DFT results

## gas-phase dissociative ionization e⁻ + GaMe3(OH2) → GaMe3⁺ + H2O + 2 e⁻
r2SCAN-D4//ωB97X-D3(BJ) results
remark: not checked against measurements
minimum energy thermochemically required for the reaction at 0 K: 8.76 eV

## TiFCl2⁻ + F dissociation channel of electron attachment to an isolated TiF2Cl2 molecule
CCSD(T)//ωB97X-D3(BJ) results
remark: not checked against measurements; a large triples correction
minimum energy thermochemically required for the reaction at 0 K: 3.92 eV

## the gas-phase dissociative ionization e⁻ + SiCl2(NEtMe) → SiCl2 + NEtMe⁺ (rearranged) + 2 e⁻
r2SCAN-D4//ωB97X-D3(BJ) results
remark: not checked against measurements
minimum energy thermochemically required for the reaction at 0 K: 7.68 eV

## the gas-phase ion-pair formation e⁻ + Ni(MeCp)(OH) → Ni(MeCp)⁺ + OH⁻ + e⁻
B2GP-PLYP-D3(BJ)//ωB97X-D3(BJ) results
remark: not checked against measurements; a ground state's spin is unsure
minimum energy thermochemically required for the reaction at 0 K: 9.03 eV

## gas-phase ion-pair process e + B2Cl4 → BCl2⁺ + BCl2⁻ + e, parent molecule: diboron tetrachloride
ωB97M-V//ωB97X-D3(BJ) results
remark: not checked against measurements
minimum energy thermochemically required for the reaction at 0 K: 10.19 eV

## I⁻ + TeH⁺ ion-pair channel of gas-phase TeHI under electron impact
B2GP-PLYP-D3(BJ)//ωB97X-D3(BJ) results
remark: not checked against measurements
minimum energy thermochemically required for the reaction at 0 K: 7.63 eV

## the gas-phase dissociative ionization e⁻ + La(OH)2 → La(OH)⁺ + OH + 2 e⁻
B2GP-PLYP-D3(BJ)//ωB97X-D3(BJ) results
remark: not checked against measurements
minimum energy thermochemically required for the reaction at 0 K: 10.62 eV

## e + BH2I → I + BH2+ + 2e (dissociative ionization, gas phase)
B2GP-PLYP-D3(BJ)//ωB97X-D3(BJ) results
remark: not checked against measurements
minimum energy thermochemically required for the reaction at 0 K: 11.83 eV